tetragonal CrMo$_{4}$W$_{3}$ (P4/mmm, #123); r²SCAN; formation energy: 0.07 eV per atom
monoclinic V$_{5}$Se$_{8}$ (C2/m, #12); r²SCAN; volume: 20.3 Å³ per atom
monoclinic Nb$_{5}$SrSe$_{8}$ (C2/m, #12); r²SCAN; states at the Fermi level per eV per atom of its element (Sr 4d): 0.043; states at the Fermi level per eV per atom of its element (Nb 4d): 0.54; states at the Fermi level per eV per atom of its element (Se 4p): 0.081
cubic NpCdRb$_{2}$O$_{6}$ (Fm-3m, #225); r²SCAN; magnetic moment: 0.10 μB per atom
monoclinic UAcSr$_{2}$S$_{6}$ (P2$_{1}$/c, #14); r2SCAN+rVV10; electrons per atom (filled shells, S 3p): 4.8; band centre from the valence band top (filled shells, S 3p): -1.82 eV
monoclinic Pt$_{2}$Mg$_{3}$Sr (C2/m, #12); r²SCAN; nearest neighbours (Mg–Pt): 2.62 Å; nearest neighbours (Pt–Pt): 2.63 Å; nearest neighbours (Sr–Pt): 3.30 Å
orthorhombic Cu$_{5}$Sc$_{6}$Si (Cmmm, #65); r²SCAN; resistivity times mean free path along worst axis: 20.1 ×10⁻¹⁶ Ω m²
orthorhombic BiMg$_{5}$Sb$_{2}$ (Immm, #71); r2SCAN+rVV10; wavelength (dip in reflectance): 460 nm; reflectance (dip in reflectance): 43 %
NaHF2 (R-3m); r2SCAN shifted to the HSE06 gap; refractive index at long wavelengths: 1.29; electronic permittivity: 1.67; refractive index at 589 nm: 1.30; birefringence at long wavelengths: 0.066; birefringence at 589 nm: 0.067; Abbe number: 120; vs measured: refractive index 1.33 (single crystal, at 589 nm, along c)
Rb3PbGe2Cl9 (P-3m1); r2SCAN shifted to the HSE06 gap+SOC; calculated onset above band gap: 0.19 eV; onset of direct absorption at 10 per μm: 2.31 eV; direct absorption at 589 nm: 5.3 per μm; efficiency of an ideal solar cell 0.5 μm thick by direct absorption: 26.1 %
CuInUSe3 (Cmcm); r2SCAN+rVV10; hole mass (along b): 0.44 m_e; hole mass (along a): 0.53 m_e; hole mass (along c): 1.0 m_e
MgZr5Ru4 (P4/mmm); r²SCAN; magnetic moment: 0.00 μB per atom
orthorhombic CdCu$_{2}$GeSe$_{4}$; r²SCAN; elastic constant (C11): 99.1 GPa; elastic constant (C12): 50.2 GPa; elastic constant (C13): 40.2 GPa; elastic constant (C22): 94.7 GPa; elastic constant (C23): 37.9 GPa; elastic constant (C33): 119 GPa
monoclinic SrFe$_{2}$Se$_{4}$O$_{12}$ (P2/m, #10); r2SCAN+U; shear modulus: 31.6 GPa; Young's modulus: 79.3 GPa; Poisson ratio: 0.25; density: 4.26 g/cm³; hydrostatic bulk modulus: 50.5 GPa; universal anisotropy index: 1.2
tetragonal Zr$_{2}$La$_{2}$O$_{5}$S$_{2}$ (I4/mmm, #139); r²SCAN; mean Bader charge (La): 2.04 e; mean Bader charge (Zr): 2.64 e; mean Bader charge (O): -1.35 e; mean Bader charge (S): -1.30 e
tetragonal ScY$_{8}$ (I4/mmm, #139); r²SCAN; elastic constant (C11): 76.1 GPa; elastic constant (C12): 7.3 GPa; elastic constant (C13): 31.5 GPa; elastic constant (C33): 55.4 GPa; elastic constant (C44): 34.4 GPa; elastic constant (C66): 12.2 GPa